Computed values

Task: estimate the r²SCAN result for TaCuPt6 intermetallic (P4/mmm).
Answer: cell parameter a 3.946 Å, unit cell dimension c 7.732 Å, mass per unit volume 19.51 g cm⁻³, average distance from each atom to its closest neighbor 2.762 Å and average distance between Cu and its 12 nearest neighbours 2.772 Å

Task: estimate the GGA-PBEsol result for ZrFeCoGa intermetallic (F-43m).
Answer: cell parameter a 5.959 Å